Calculated properties

Formula; System; Method; Calculated smallest direct gap [eV]; experiment
corundum-type Ga2O3; ε_biax = -3.6% in the (10-10) plane; PBEsol; 3.134; unstrained Ga2O3 (corundum, R-3c): smallest direct gap = 5.32 eV